crystal	symmetry	theory	remark	result
Ba$_{4}$Sc$_{3}$O$_{10}$	I4/mmm	DFT-r2SCAN	metallic, and in good metals electrons carry most of the heat	Pugh's ductility index (B/G) 2.36; longitudinal wave speed c$_{L}$ 5.71 km/s; shear sound velocity 2.97 km/s; average sound speed v$_{avg}$ 3.33 km/s; Θ$_{D}$ 398 K; κ$_{ph}$,min 1.0 W/m·K
Mg2Pd5Au5	C2/m	DFT-r2SCAN	-	elastic modulus c$_{46}$ -0.6 GPa